Computed values

Cu₃V(PO₄)₄ (No. 6)
functional: r2SCAN
O 2p orbital occupancy per atom: 5.0
occupied O 2p band centre relative to E_F: -4.14 eV

C9H14EuN3O10S3 (P-1)
functional: r2SCAN+rVV10
Eu 4f orbital occupancy per atom: 6.2
Eu 4f-band center vs. VBM (occupied states): -1.13 eV
C 2p orbital occupancy per atom: 2.2
C 2p-band center vs. VBM (occupied states): -5.41 eV
O 2p orbital occupancy per atom: 4.8
O 2p-band center vs. VBM (occupied states): -3.54 eV